Calculated properties

r2SCAN0 run on CuCrBa₄F₁₂ (#12) (remark: doubtful: it includes the strain energy of another functional's geometry) finished: formation energy referenced to the Cmce phases of Ba₂CuF₆ and Ba₂CrF₆ = -19.31 meV atom⁻¹